DFT results

Sr₃AlSb₃ (space group Cmce) by the study of doping limits (r²SCAN+rVV10, against HSE06's band edges) → n-type Fermi-level pinning position below the conduction band edge -0.104 eV, p-type pinning energy relative to the VBM -0.09 eV
RbSn3As3 (space group Pnma) by the study of doping limits (r²SCAN, against HSE06's band edges) → n-type Fermi-level pinning position below the conduction band edge -0.13 eV, p-type pinning energy relative to the VBM -0.28 eV, doping limit (lesser of n-type and p-type) -0.28 eV
zircon-type LaVO₄ by the study of doping limits (r²SCAN, against HSE06's band edges) → n-type Fermi-level pinning position below the conduction band edge -0.88 eV
half-Heusler ZrNiSn by the study of doping limits (r²SCAN, against HSE06's band edges) → n-type Fermi-level pinning position below the conduction band edge -1.05 eV, p-type pinning energy relative to the VBM -0.43 eV
Cd5TeS4 (space group I-4m2) by the study of doping limits (r²SCAN, against HSE06's band edges) → n-type Fermi-level pinning position below the conduction band edge -0.58 eV, p-type pinning energy relative to the VBM -0.28 eV, max(n-type doping limit below CBM, p-type doping limit above VBM) -0.28 eV
SrCaMgP2 (space group Cmc21) by the study of doping limits (r²SCAN, against HSE06's band edges) → n-type Fermi-level pinning position below the conduction band edge -0.386 eV, p-type pinning energy relative to the VBM 0.09 eV
HfTi3O8 (space group P-1) by the study of doping limits (r²SCAN, against HSE06's band edges) → n-type Fermi-level pinning position below the conduction band edge -0.36 eV
In₂GeS (space group I-42d) by the study of doping limits (r²SCAN, against HSE06's band edges) → n-type Fermi-level pinning position below the conduction band edge -0.70 eV, p-type pinning energy relative to the VBM 0.42 eV, max(n-type doping limit below CBM, p-type doping limit above VBM) 0.42 eV
Ba₃P₂ (space group I-42d) by the study of doping limits (r²SCAN, against HSE06's band edges) → n-type Fermi-level pinning position below the conduction band edge -0.37 eV, p-type pinning energy relative to the VBM 0.36 eV
MgB2C2 (space group I4/mcm) by the study of doping limits (r²SCAN, against HSE06's band edges) → n-type Fermi-level pinning position below the conduction band edge -0.39 eV, p-type pinning energy relative to the VBM -0.06 eV
chalcopyrite ZnSnP₂ by the study of doping limits (r²SCAN, against HSE06's band edges) → n-type Fermi-level pinning position below the conduction band edge 0.19 eV, p-type pinning energy relative to the VBM 0.00 eV
Ba₂ZnAs₂ (space group Ibam) by the study of doping limits (r²SCAN+rVV10, against HSE06's band edges) → n-type Fermi-level pinning position below the conduction band edge 0.19 eV, p-type pinning energy relative to the VBM -0.34 eV
ordered Cd₀.₂Zn₀.₈Te (space group P3m1) by the study of doping limits (r²SCAN, against HSE06's band edges) → n-type Fermi-level pinning position below the conduction band edge 0.29 eV
BaGe₂ (space group Pnma) by the study of doping limits (r²SCAN, against HSE06's band edges) → n-type Fermi-level pinning position below the conduction band edge -0.56 eV, p-type pinning energy relative to the VBM -0.30 eV, doping limit (lesser of n-type and p-type) -0.56 eV
BeSnSb₂ (space group I-42d) by the study of doping limits (r²SCAN+rVV10, against HSE06's band edges) → n-type Fermi-level pinning position below the conduction band edge -0.14 eV, p-type pinning energy relative to the VBM -0.35 eV
Pr2Ti3O8Br2 (space group Pbcn) by the study of doping limits (r²SCAN, against HSE06's band edges) → n-type Fermi-level pinning position below the conduction band edge 0.00 eV, p-type pinning energy relative to the VBM 1.05 eV
SrLu₂S₄ (space group Pnma) by the study of doping limits (r²SCAN, against HSE06's band edges) → n-type Fermi-level pinning position below the conduction band edge -0.83 eV, p-type pinning energy relative to the VBM 0.43 eV, doping limit (lesser of n-type and p-type) -0.83 eV
ordered Mg₀.₂₅Cd₀.₇₅S (space group P-43m) by the study of doping limits (r²SCAN+rVV10, against HSE06's band edges) → n-type Fermi-level pinning position below the conduction band edge -0.56 eV, p-type pinning energy relative to the VBM 0.20 eV, max(n-type doping limit below CBM, p-type doping limit above VBM) 0.20 eV
Ti₄SnO₁₀ (space group P-1) by the study of doping limits (r²SCAN, against HSE06's band edges) → n-type Fermi-level pinning position below the conduction band edge 0.17 eV, p-type pinning energy relative to the VBM 1.54 eV
Sr₂ZnWO₆ (space group P2₁/c) by the study of doping limits (r²SCAN, against HSE06's band edges) → n-type Fermi-level pinning position below the conduction band edge 0.49 eV, p-type pinning energy relative to the VBM 1.61 eV
orthorhombic YInO₃ by the study of doping limits (r²SCAN, against HSE06's band edges) → n-type Fermi-level pinning position below the conduction band edge 0.51 eV
BaCu₂SnS₄ (space group P3₁21) by the study of doping limits (r²SCAN, against HSE06's band edges) → n-type Fermi-level pinning position below the conduction band edge 0.32 eV, p-type pinning energy relative to the VBM -0.07 eV
Sc₆SeO₁₂ (space group R-3) by the study of doping limits (r²SCAN, against HSE06's band edges) → n-type Fermi-level pinning position below the conduction band edge 1.75 eV, p-type pinning energy relative to the VBM 0.96 eV
GeAs₂Se₄ (space group R-3m) by the study of doping limits (r²SCAN+rVV10, against HSE06's band edges) → n-type Fermi-level pinning position below the conduction band edge 0.95 eV, p-type pinning energy relative to the VBM 0.36 eV, max(n-type doping limit below CBM, p-type doping limit above VBM) 0.95 eV